With N12, we obtain for CaCuB (space group P-6m2) (remark: doubtful: it relaxed to a cell whose proportions differ from the given one's by over 8%) an elastic-constant Debye temperature TD of 311.3 K.
With r2SCAN, we obtain for MgB2GeO6 (space group R-3) an elastic-constant Debye temperature TD of 831.3 K.
With HSE06, we obtain for Sc4AsSe3 (space group Cmmm) an elastic-constant Debye temperature TD of 387.1 K.
Calculations on Ni8Li3Cu (space group P-3m1) with PET-OMat-S (machine-learned potential) yield an elastic-constant Debye temperature TD of 435.5 K.
Calculations on MgAg2SnS4 (space group I-42m) with PBEsol yield an elastic-constant Debye temperature TD of 218.9 K.
Calculations on ordered ZnS0.8Te0.2 (space group I-4m2) with PBEsol yield an elastic-constant Debye temperature TD of 314.7 K.
Calculations on Li2SrBr4 (space group C2/m) with PBEsol yield an elastic-constant Debye temperature TD of 130.8 K.
With PBEsol, we obtain for LiCd2GaS4 (space group I-42m) an elastic-constant Debye temperature TD of 259.6 K.
With LDA, we obtain for CoAlSi (space group P21/m) an elastic-constant Debye temperature TD of 600.1 K.
Calculations on IrRh2Pt (space group I4/mmm) with PBEsol yield an elastic-constant Debye temperature TD of 434.4 K.
With r2SCAN, we obtain for Al2S2Te (space group I41md) an elastic-constant Debye temperature TD of 301.1 K.
Calculations on KSnBr3 (space group R3c) with HSE06 yield an elastic-constant Debye temperature TD of 86.42 K.